Simulation summary

monoclinic indium aluminum nitride InAl2N3 (space group Cm)
functional: B3LYP
calculated lowest direct bandgap: 3.238 eV

cubic W-Re compound WRe (space group Pm-3m), at 16 GPa
functional: LDA
average DOS within approximately ±0.2 eV of the Fermi level: 0.816 states/eV per atom

monoclinic magnesium zinc oxide Mg5ZnO6 (space group Cm)
functional: PBEsol
heat of formation: -2.5 eV atom⁻¹

monoclinic GeSi2O6 (space group C2), +1.6% uniaxial strain along [001], other dimensions held
functional: LDA
electron band mass: 0.60 m0

hexagonal Mo-Co compound MoCo9 (space group P-6m2), on the lattice of MoRh9
functional: PBEsol
mean distance to the closest neighbouring atom: 2.624 Å
mean distance d_avg of the 12 nearest atoms from the Co site: 2.677 Å

monoclinic hafnium(IV) oxide
functional: RPBE
remark: doubtful: it includes the strain energy of another functional's geometry
heat of formation: -3.4 eV atom⁻¹
measured: formation enthalpy = -1113 kJ/mol (monoclinic, 298 K)

TiNbO4 (space group I-4m2), -0.8% uniaxial strain along [110]
functional: TPSS
net spin moment: 0.1 μB/atom

cubic perovskite strontium cobaltate, no spin
functional: PBE
unit cell dimension a: 3.817 Å
density: 5.809 g/cc
mean distance to the closest neighbouring atom: 2.067 Å
measured: SrCoO3 (cubic perovskite, Pm-3m): a = 3.855 Å; SrCoO3 (perovskite, Pm-3m): density = 5.605 g/cm³ (from unit-cell volume)

orthorhombic indium gallium aluminum antimonide InGa2Al2Sb5 (space group Imm2)
functional: PBEsol
calculated VBM–CBM gap: 0.3 eV

hexagonal zirconium tungsten nitride ZrWN2 (space group P-6)
functional: AM05
average DOS within approximately ±0.4 eV of the Fermi level: 0.157 states/eV per atom

monoclinic tantalum niobium oxide TaNbO5 (space group C2/m), at 4 GPa
functional: r2SCAN
unit cell dimension a: 7.633 Å
lattice constant b: 7.684 Å
c-axis lattice parameter: 6.790 Å
density: 6.170 g/cc
mean distance to the closest neighbouring atom: 1.916 Å
d_min(O–first shell): 1.877 Å

NaCl-type sodium hydride, +2.4% uniaxial strain along [001]
functional: PBEsol
low-frequency dielectric constant: 10